Computed values

r2SCAN predicts that an O atom (bonded to 2 In and 1 Ga; 3.48 Å from the defect) at interstitial H (charge -1; as a hydroxyl; nearest metals Ga at 2.5 Å, In at 2.6 Å, In at 2.9 Å, Ga at 2.9 Å and In at 3.0 Å) in amorphous InGaZnO4 of low density (5.24 g/cm³) (remark: not checked against measurements; a learned potential made the glass; metals trap two of the electrons, and in HSE06 such forms are almost never as stable as charge +1; includes a lasting rearrangement of the glass; without the cell's charged background, about 0.2 eV higher per unit of positive charge; with the core hole its sign may differ) has an initial-state O 1s core-level binding energy shift relative to the O average in the defect-free film of -0.39 eV and an O 1s BE shift (initial state only, same atom, defective minus pristine) of 0.03 eV.